Calculated properties

formula  system  functional  remark  mean bond length ⟨r⟩ of the stretching bonds [Å]
α-cristobalite SiO2(101) with 4.9 single silanols per nm²  band of the Hf-Cl stretch of Cl bonded to Hf (2 modes per cell) at the reacting site after the step O-HfCl3* + tBuOH → O-HfCl2(OtBu)* + HCl (earlier: HfCl4 binds at O-H and loses Cl as HCl), 1.6 nm² cell  PBEsol  the product may have lower forms  2.345